DFT results

We ran SCAN on tetragonal Li2SrGeSe4 (space group #121) (pressure: 2 GPa) and found that its volume per atom is 23 Å³ per atom.
We ran HSE06 hybrid DFT on Hf4NbWN6 (space group Amm2) and found that its volume per atom is 11 Å³ per atom.
When L12 Ni3Ge (space group #221) is calculated with DFT (PBEsol), the volume per atom is 11 Å³ per atom.
When rhombohedral CaTiCl6 (space group #148) is calculated with SevenNet-l3i5 (machine-learned potential), the volume per atom is 26 Å³ per atom.